| Formula | Symmetry | System | Theory | Remark | Energy of formation [eV/atom] |
|---|---|---|---|---|---|
| ScAlCl6 | No. 146 | - | r2SCAN+D3(BJ) | - | -2.14 |
| Ca2Zn7Ga | No. 115 | - | r2SCAN+SOC | - | -0.28 |
| K2NaGa3Te6 | C2/m | - | PBEsol | - | -0.47 |
| Mg6ZnHgSe6Te2 | No. 8 | - | PET-OMAD-S (machine-learned potential) | - | -0.94 |
| InGa3AlP5 | No. 44 | - | HSE06 | doubtful: it includes the strain energy of another functional's geometry | -0.51 |
| orthorhombic La2CoO4 | Cmce | - | WC | doubtful: it includes the strain energy of another functional's geometry | -2.77 |
| Mg2Zn5Hg3S6Se4 | No. 5 | - | PET-OMat-S (machine-learned potential) | - | -0.67 |
| Ba4Te3Se | No. 229 | - | MS2 | doubtful: it includes the strain energy of another functional's geometry | -1.79 |
| Ta7NbN8 | No. 187 | - | r2SCAN+D3(BJ)+SOC | - | -1.31 |
| La2NiAu2 | No. 12 | - | HSE06 | doubtful: it includes the strain energy of another functional's geometry | -0.68 |
| TlCrVI6 | No. 149 | - | r2SCAN | doubtful: it includes the strain energy of another functional's geometry | -0.87 |
| RbAgInCl6 | No. 5 | - | PET-OMat-S (machine-learned potential) | - | -1.25 |
| HfZr2TiTe8 | P2/m | sheet, 1 layer | HSE06+D3(BJ) | doubtful: it includes the strain energy of another functional's geometry | -0.75 |
| BaSeS | No. 63 | - | rVV10 | - | -1.49 |
| wurtzite-stannite copper cadmium germanium selenide | - | - | LDA | doubtful: it includes the strain energy of another functional's geometry | -0.20 |
| AuCoS2 | R-3m | - | GAM | doubtful: it includes the strain energy of another functional's geometry | 0.02 |
| KClF6 | No. 148 | - | PBEsol | - | -1.29 |
| WAlO4 | No. 12 | - | HSE06 | - | -2.52 |
| TaNbSn2S4Se4 | No. 2 | - | PET-OMat-S (machine-learned potential) | doubtful: it includes the strain energy of another functional's geometry | -0.59 |
| SrCaAg4Al4 | No. 74 | - | r2SCAN | - | -0.25 |
| V3SnGe5 | C2 | - | PBEsol | - | -0.17 |
| Ti6TaIn5 | Cmmm | - | PET-OMat-S (machine-learned potential) | - | -0.13 |
| Mg4Co | No. 15 | - | rMS-RPBEl | doubtful: it includes the strain energy of another functional's geometry | 0.08 |
| SrPd4Bi2 | No. 136 | - | HSE06 | doubtful: it includes the strain energy of another functional's geometry | -0.60 |